crystal  symmetry  method  D_calc [g/cm^3]  formation energy with respect to competing phases [meV/atom]  density of states at the Fermi level [per eV per atom]
tetragonal MnAs2O6  P42/mnm, no. 136  r²SCAN+U  5.59  189  0.15